Crystal, Symmetry, System, observed, Method, Remark, Result
rocksalt KF, -, "(110)-oriented surface, 7.5 Å film", -, PBEsol, -, nearest-neighbor distance averaged over all atoms 2.538 Å; film thickness measured between the outermost atomic centers 5.490 Å; shortest interatomic distance d_min 2.538 Å
tetragonal MnFeCo, No. 107, "(100)-oriented surface, 5.6 Å film", -, PBEsol, -, surface formation energy 2.8 J m⁻²
monoclinic ZrTiGeSi3, No. 5, -, -, SevenNet-l3i5 (machine-learned potential), -, V/N 16 A^3/atom
monoclinic InGaPAs, No. 8, "(010)-oriented surface, 10.3 Å film", -, HSE06@PBE, -, E_vac − E_VBM 5.4 eV
tetragonal ordered Si0.5Ge2.5N4, No. 82, -, -, PBEsol, -, arithmetic mean of the Voigt and Reuss shear moduli 106.4 GPa; Young's modulus E in the Hill approximation 271.9 GPa; ω_max(Γ) of the simulation cell 864.9 cm-1; alloy formation enthalpy from the I-43d parent compounds Ge3N4 and Si3N4 3.112 meV per atom; Hill-averaged Poisson ratio 0.277; empirical Vickers hardness estimate 16.07 GPa
hexagonal La2O2S, No. 164, "(11-20)-oriented surface, 6.0 Å film", -, PBEsol, -, surface formation energy 1.0 J m⁻²
ZnCd3TeSe2S, Cm, -, -, PBE+D3, -, CBM effective mass 0.07 mₑ
orthorhombic ordered W0.75Mo0.25, No. 65, "(010)-oriented surface, 4.5 Å film", -, PBE, -, nearest-neighbor distance averaged over all atoms 2.595 Å; film thickness measured between the outermost atomic centers 2.118 Å; shortest interatomic distance d_min 2.544 Å
Hf2ZrSTe5, Cm, -, -, rev-vdW-DF2, -, V/N 29 A^3/atom
NiZnAl4, I422, -, -, PBEsol, -, V/N 15 A^3/atom
NbCoPb, F-43m, "(110) surface, 4.2 Å film", -, PBEsol, -, surface formation energy 1.8 J m⁻²
TiAl3-type Pd3In, I4/mmm, "(100) surface, 6.1 Å film", -, PBEsol, -, surface formation energy 1.7 J m⁻²
YSc2N3, P4/mmm, "neutral Y-on-Sc antisite (site 3 of 3), 48-atom cell", -, LDA, -, "avg. 1NN radial relaxation around the defect (+ outward, − inward) 0.063 Å; largest displacement of a host atom 0.086 Å"
orthorhombic Ni2PClBr2, No. 25, "isolated sheet, 1 layer", -, PBE+D3(BJ), -, nearest-neighbor distance averaged over all atoms 2.343 Å; thickness between the outermost atoms 5.298 Å; unit cell dimension a 3.466 Å; cell parameter along the b axis 4.663 Å
tetragonal Fe2CoMn, No. 123, "(110)-oriented surface, 3.9 Å film", -, r²SCAN, -, WF 4.9 eV
monoclinic Ti2GeSiO8, No. 5, -, -, r2SCAN+D3(BJ)-ATM, -, orientationally averaged effective hole mass (harmonic average) 2.105 mₑ
monoclinic InGaScAlO6, No. 8, -, -, MACE-MPA-0 (machine-learned potential), -, arithmetic mean of the Voigt and Reuss shear moduli 65.16 GPa; Young's modulus E in the Hill approximation 169.4 GPa; ω_max(Γ) of the simulation cell 729.0 cm-1; alloy formation enthalpy from the Cm parent compounds InGaAl2O6 and InGaSc2O6 -46.83 meV per atom; Hill-averaged Poisson ratio 0.300; longitudinal sound velocity vl (polycrystalline) 6.889 km/s
L12 ZrIr3, Pm-3m, "(111) surface, 11.5 Å film", -, PW91, -, WF 4.8 eV
monoclinic HfTiGe2Si2, No. 5, -, -, SevenNet-l3i5 (machine-learned potential), -, V/N 16 A^3/atom
tetragonal ordered Hf0.5Ti0.5O2, No. 119, "(100)-oriented surface, 5.8 Å film", -, HSE06, -, E_vac − E_VBM 7.7 eV
cubic ordered Ta0.75Nb0.25, No. 225, "neutral Ta_{Nb}, 32-atom cell", -, MS2, -, average DOS within approximately ±0.4 eV of the Fermi level 1.278 states/eV per atom
rhombohedral Zr2Co2PSb, No. 160, -, -, PBE, -, heat of formation -0.8 eV/atom
orthorhombic ordered Sn0.5Ge0.5Se, No. 26, "isolated sheet, 3 layers", -, HSE06@PBE, doubtful, E_vac − E_VBM 5.0 eV
monoclinic HfO2, No. 14, -, "band gap = 6.0 eV (monoclinic, approximate)", PBEsol0, -, theoretical largest gap near EF 6.279 eV; theoretical HOMO-LUMO energy gap ΔEHL 6.279 eV